Calculated properties

crystal & symmetry & functional & remark & maximum local magnetic moment [μ_B] & net magnetization [T] & min(E$_{non}$-FM) − E$_{FM}$ [meV per magnetic atom] \\
\hline
RbGdW$_{2}$O$_{8}$ & C2/c, no. 15 & r2SCAN+U & the magnetic order is undecided & 6.87 & 0.00 & 0.0 \\